[MACE-MPA-0 (machine-learned potential)] Sr2CoPtO6 (space group I4/m) (remark: doubtful: it relaxed to a cell whose proportions differ from the given one's by over 8%): minimum optical phonon frequency ω_min at the Γ point (imaginary modes negative) = 52.68 cm-1
[HSE06 hybrid DFT] Y2BiSbO8 (space group Cmmm), (0 1 0) surface plane, film thickness 7.2 Å: E_vac − E_CBM = 5.96 eV
[MEAM (force field)] Ca3Mg4 (space group I4/mmm), (1 0 1) surface plane, film thickness 11.1 Å: surface energy per unit area = 0.65 J/m2
[HISS] BaPdCl4 (space group Pbcn), (0 1 0) surface plane, film thickness 12.4 Å: ionization potential = 7.60 eV
[r²SCAN+rVV10+SOC] Rh4Cu5 (space group I4/mmm), neutral nitrogen at an interstitial site (N_i), 27-atom simulation cell: DOS near EF (about ±0.4 eV) = 0.914 states/eV per atom
[r2SCAN meta-GGA] beta-B3Si, silicon-site tin (Sn_Si) (site 2 of 2), substitution level 1/8: ΔE_sub = 1.06 eV
[PET-MAD-S 1.6 (machine-learned potential)] ZnO (space group R3m), (11-20) surface plane, film thickness 4.8 Å: surface energy per unit area = 1.21 J/m2
[DD-RSH-CAM] WMo2S3Se3 (space group P3m1), neutral sulfur antisite on the molybdenum site (S_Mo) (next to 3 S and 3 Se), 36-atom simulation cell (remark: doubtful): calculated widest band gap in the vicinity of the Fermi level = 0.658 eV, calculated E_LUMO − E_HOMO = 0.658 eV, total magnetization of the cell = 2 μB
[DFT (PBEsol)] CoNiCuAl3 (space group P4mm), (1 1 0) surface plane, film thickness 4.1 Å: mean nearest-neighbor separation = 2.449 Å, film thickness (nucleus to nucleus) = 2.107 Å, shortest interatomic distance d_min = 2.424 Å
[PET-OMAD-S (machine-learned potential)] BaYB12 (space group Fm-3m), neutral boron monovacancy (V_B), 56-atom simulation cell, with respect to the elemental phases: energy of formation = 3.40 eV
[PET-OMat-S (machine-learned potential)] HfZr3Ti4Pd4 (space group I4mm): bulk modulus K = 126 GPa
[MS2] MgCd2Se3 (space group P-3m1): calculated minimum vertical band gap = 1.122 eV
[PET-OMat-S (machine-learned potential)] InAl2P2As (space group Cm) (remark: without LO-TO splitting): top zone-centre optical mode = 427 cm-1
[DFT (PBEsol)] NiAu (space group P4/nmm), (0 0 1) surface plane, film thickness 13.9 Å: surface energy per unit area = 1.15 J/m2
[DFT (PBEsol)] Li4Ba3Bi4 (space group C2/m), neutral lithium self-interstitial (Li_i), 33-atom simulation cell: DOS near EF (about ±0.4 eV) = 0.138 states/eV per atom
[rev-vdW-DF2] Au (space group Fm-3m), Na substituting for Au, 1 in 27 (remark: doubtful: it includes the strain energy of another functional's geometry): ΔE_sub = -0.63 eV
[DFT-LDA] Mn4FeNi15 (space group P4/mmm): DOS near EF (about ±0.4 eV) = 1.003 states/eV per atom, near-EF spin polarization = -0.60 %, maximum local spin moment = 3.350 μB
[r²SCAN+SOC] LaScAgGa (space group F-43m), (110) surface, 10.1 Å film: work function φ = 3.10 eV
[mBEEF] MgCdSSe (space group P3m1), (11-20) surface plane, film thickness 8.3 Å: E_vac − E_CBM = 3.74 eV
[HSE06 hybrid DFT] GeSi13 (space group R3), silicon-site tin (Sn_Si) (site 2 of 5), substitution level 1/39 (remark: doubtful: the cell isn't fully relaxed): calculated widest band gap in the vicinity of the Fermi level = 1.102 eV, calculated E_LUMO − E_HOMO = 1.102 eV
[r2SCAN meta-GGA] Sr4MoO6 (space group R-3c), strontium-site indium (In_Sr) (6-fold site), substitution level 1/16: a = 9.818 Å, lattice constant c = 11.83 Å, ⟨dNN⟩ (dopant site, 6-fold coordination) = 2.250 Å, change in average atomic volume = -0.941 %
[mBEEF] ordered Sr0.5Ca0.5Ga2 (space group F-43m), neutral strontium antisite on the calcium site (Sr_Ca), 48-atom simulation cell, with respect to the elemental phases (remark: doubtful: it includes the strain energy of another functional's geometry): energy of formation = 0.01 eV
[HSE06 hybrid DFT] ScBiO4 (space group P2/c), (0 0 1) surface plane, film thickness 8.0 Å: mean nearest-neighbor separation = 2.028 Å, film thickness (nucleus to nucleus) = 7.102 Å, shortest interatomic distance d_min = 1.986 Å
[MS-B86bl] β-Ge3N4, germanium-site nickel (Ni_Ge), 4.17% Ni-doped: total magnetization of the cell = 4 μB, maximum local spin moment = 1.834 μB
[DFT (PBEsol)] Al6AsSb5 (space group C2), (100) surface, 12.9 Å film: E_vac − E_CBM = 4.32 eV
[r2SCAN meta-GGA] MnGa2S4 (space group R3m), atomically thin sheet, 2L: net spin moment = 0.65 μB/atom
[HSE12] KNa2P (space group Pmmn), (0 1 0) surface plane, film thickness 9.6 Å: calculated minimum vertical band gap = 1.129 eV
[rev-vdW-DF2] Ti3Nb3GeSi2 (space group P-62m), (10-10) surface plane, film thickness 11.8 Å: DOS near EF (about ±0.2 eV) = 0.878 states/eV per atom
[optB86b-vdW] Zn3SSe2 (space group Cm), neutral sulfur antisite on the selenium site (S_Se) (site 3 of 4), 36-atom simulation cell, with respect to the elemental phases (remark: doubtful: it includes the strain energy of another functional's geometry): energy of formation = -0.41 eV
[r2SCAN meta-GGA] BaZnSe2 (space group P42/m), (1 0 1) surface plane, film thickness 12.8 Å: ionization potential = 5.50 eV
[r2SCAN meta-GGA] SnZrO3 (space group R-3), sheet, 1 layer: E_vac − E_CBM = 2.38 eV
[HSE06 hybrid DFT] SrCaGe (space group P4/nmm), (1 0 0) surface plane, film thickness 22.0 Å: calculated minimum vertical band gap = 0.700 eV